First-principles data

Al2SeS in P-6m2 (+2.4% biaxial strain in the (0001) plane, other dimensions held) was studied in PBE+D3(BJ)+SOC, where its theoretical min. direct gap equals 1.904 eV.
Within SevenNet-l3i5 (machine-learned potential), Sr₂AlNbO₆ in No. 123 (under biaxial strain of -3% in the (100) plane) is found to have a mean atomic volume of 12 Å³ per atom.